With HSE06, we obtain for a neutral missing silicon atom (site 4 of 11) in Ge4Si11C (Cm, No. 8) (32-atom host supercell) a density of states N(E) averaged over approximately EF ± 0.4 eV of 0.122 states/eV per atom.